| Compound | Symmetry | Theory | Theoretical bandgap energy [eV] |
|---|---|---|---|
| Ga<sub>2</sub>CuPt<sub>2</sub> | No. 164 | HSE06 hybrid DFT | 0.0 |